DFT results

Formula	Symmetry	Theory	Result
Y2V3O9	P21	r2SCAN+U	computed energy band gap 0.66 eV
Ca2Au3Ga	Fmmm	r²SCAN	ε_1 at 633 nm -13; Im(ε) at 633 nm 11
Fr3Li2F5	Fmm2	r²SCAN	conduction-band effective mass along c 0.38 mₑ; a-axis electron effective mass 0.39 mₑ; b-axis electron effective mass 0.51 mₑ
TlCoGaF6	C2	r2SCAN+U	average volume of thallium atoms by Bader partitioning 31.9 Å3; average volume of cobalt atoms by Bader partitioning 9.6 Å3; average volume of gallium atoms by Bader partitioning 6.5 Å3; average volume of fluorine atoms by Bader partitioning 15.3 Å3